First-principles data

## TiSiGe2 in P-4m2, 2 + 2 superlattice
LDA results
density of electronic states g(E) within roughly 0.4 eV on either side of the Fermi level: 0.507 states/eV per atom

## NiPdAgSn in P4/nmm, no. 129, superlattice, 1/1 stacking
r²SCAN results
density of electronic states g(E) within roughly 0.4 eV on either side of the Fermi level: 0.445 states/eV per atom

## CdSe in Fm-3m
GGA-PBE results
remark: doubtful
density of electronic states g(E) within roughly 0.4 eV on either side of the Fermi level: 0.175 states/eV per atom

## Pb₂FeSe₂Te in P3m1, no. 156
WC results
density of electronic states g(E) within roughly 0.4 eV on either side of the Fermi level: 0.680 states/eV per atom
degree of spin polarisation around EF: -68.92 %
maximum local spin moment: 3.385 μ_B

## VW in Pm3̄m, no. 221, superlattice, 1/1 stacking
LDA results
density of electronic states g(E) within roughly 0.4 eV on either side of the Fermi level: 0.785 states/eV per atom

## YTaSiGe in Pc, no. 7, superlattice, 2/2 stacking
GGA-PBEsol results
density of electronic states g(E) within roughly 0.4 eV on either side of the Fermi level: 0.343 states/eV per atom

## Ti₄Ta₂AlCrC₄ in P3̄m1, no. 164, superlattice, 2/2 stacking
GGA-PBE results
density of electronic states g(E) within roughly 0.4 eV on either side of the Fermi level: 0.426 states/eV per atom
degree of spin polarisation around EF: 6.86 %
maximum local spin moment: 2.619 μ_B

## CrMoN2 in P-3m1
GGA-PBE results
remark: doubtful
density of electronic states g(E) within roughly 0.4 eV on either side of the Fermi level: 0.686 states/eV per atom

## SnPbGeSi in P4̄m2, no. 115, superlattice, 4/4 stacking
GGA-PBEsol results
remark: doubtful: the k-mesh, or the interpolation on it, may be too coarse
density of electronic states g(E) within roughly 0.4 eV on either side of the Fermi level: 0.100 states/eV per atom

## CoAg in P6̄m2, no. 187
GGA-PBE results
density of electronic states g(E) within roughly 0.4 eV on either side of the Fermi level: 1.060 states/eV per atom
degree of spin polarisation around EF: -71.81 %
maximum local spin moment: 1.830 μ_B

## Au in Fm-3m
GGA-PBEsol results
remark: doubtful
density of electronic states g(E) within roughly 0.4 eV on either side of the Fermi level: 0.283 states/eV per atom

## Ag₄CoCuSn₂ in Pm, no. 6, superlattice, 1/1 stacking
GGA-PBEsol results
density of electronic states g(E) within roughly 0.4 eV on either side of the Fermi level: 0.520 states/eV per atom
degree of spin polarisation around EF: -21.81 %
maximum local spin moment: 0.635 μ_B